DFT results

Compound, Symmetry, System, Theory, Remark, Result
SrPt₃Al₂, P6/mmm, conduction electrons, HSE06 with spin–orbit coupling, -, Seebeck coefficient at 600 K (doping 1e+18 per cm³) 0 μV/K; Seebeck coefficient at 600 K (doping 1e+19 per cm³) 0 μV/K; Seebeck coefficient at 600 K (doping 1e+20 per cm³) 0 μV/K; Seebeck coefficient at 600 K (doping 1e+21 per cm³) -6 μV/K
SnSe3, P21/m, holes, r2SCAN with spin–orbit coupling, "The undoped crystal's own electrons and holes change the coefficient by 10 μV/K or more up to 10²⁰ per cm³ at 300 K, up to 10²⁰ at 600 K and up to 10²¹ at 900 K, and the second set's often at heavier doping and lower temperature too. Those values hang on the overlap, and on giving electrons and holes the same relaxation time. r2SCAN can close a real gap. HSE06 gives these bands no gap", Seebeck coefficient at 900 K (doping 1e+18 per cm³) 18 μV/K; Seebeck coefficient at 900 K (doping 1e+19 per cm³) 18 μV/K; Seebeck coefficient at 900 K (doping 1e+20 per cm³) 23 μV/K; Seebeck coefficient at 900 K (doping 1e+21 per cm³) 37 μV/K
CaMg₅S₆, C2/m, calculated at 600 K, r2SCAN, -, lattice thermal conductivity (a) 3.3 W/(m K); lattice thermal conductivity (b) 3.1 W/(m K); lattice thermal conductivity (c) 3.4 W/(m K)
TcO₂, P2₁/c, -, r2SCAN and HSE06, -, static dielectric constant 16.8
trirutile Fe₂TeO₆, -, -, r2SCAN+U and HSE06, -, strongest infrared line 612 cm-1; strongest infrared line's intensity 2389 km/mol; total infrared intensity 9149 km/mol; highest polar longitudinal frequency 774 cm-1
HgZn₂Te₃, Cc, -, r2SCAN+rVV10 and r2SCAN, -, elastic constant (C11) 82.0 GPa; elastic constant (C12) 36.0 GPa; elastic constant (C13) 30.2 GPa; elastic constant (C22) 82.6 GPa; elastic constant (C23) 30.0 GPa; elastic constant (C33) 86.6 GPa
RbGa₃(SeO₃)₂F₆, P6₃mc, -, r2SCAN, -, vibrational free energy (50 K) 61 meV/atom; vibrational free energy (100 K) 58 meV/atom; vibrational free energy (200 K) 46 meV/atom; vibrational free energy (298 K) 26 meV/atom; vibrational free energy (600 K) -73 meV/atom; vibrational free energy (1000 K) -260 meV/atom
Ba₂CaGa₂P₄, C2/m, -, r2SCAN with spin–orbit coupling, "The undoped crystal's own electrons and holes change the coefficient by 10 μV/K or more up to 10¹⁹ per cm³ at 600 K and up to 10²⁰ at 900 K, and the second set's often at heavier doping and lower temperature too. Those values, of which some even have their sign reversed, hang on the gap, and on giving electrons and holes the same relaxation time. r2SCAN usually makes a gap too narrow. HSE06 gives these bands a gap of 0.86 eV", "undoped conductivity over relaxation time (third, 300 K) 6.5e-05 ×10¹⁸ per Ω m s; undoped conductivity over relaxation time (third, 600 K) 0.020 ×10¹⁸ per Ω m s; undoped conductivity over relaxation time (third, 900 K) 0.16 ×10¹⁸ per Ω m s"
NaSmSe₂, R3̄m, -, r2SCAN with spin–orbit coupling, -, undoped Seebeck coefficient (900 K) -488 μV/K
NdZnSbO, P4/nmm, -, r2SCAN, -, static dielectric constant 23.8
Ag₅AuF₄, Cm, -, r2SCAN, -, elastic constant (C44) 15.0 GPa; elastic constant (C55) 15.2 GPa; elastic constant (C66) 1.6 GPa; elastic constant (C15) 8.3 GPa; elastic constant (C25) -1.8 GPa; elastic constant (C35) 10.7 GPa
SrCr2F6, C2/m, -, r2SCAN+U, -, highest phonon frequency 558 cm-1; highest longitudinal phonon frequency at gamma 558 cm-1; mean phonon frequency 240 cm-1; Debye temperature of the mean phonon frequency 461 K; widest phonon gap 19 cm-1; zero point energy 44.6 meV/atom